According to HSE06 on r²SCAN geometries, an O atom (bonded to 3 Ga and 1 Zn; 2.73 Å from the defect) at interstitial H (charge -1; as H on metal; nearest metals Zn at 1.6 Å, Zn at 1.9 Å, In at 2.5 Å, Zn at 2.7 Å and In at 2.8 Å) in a-InGaZnO4 model prepared by cooling at 3 K/ps (remark: such values missed their lab check; a learned potential made the glass; usually not the lowest form at this charge; includes a lasting rearrangement of the glass) has a ¹⁷O quadrupolar coupling constant C_Q of -2.82 MHz.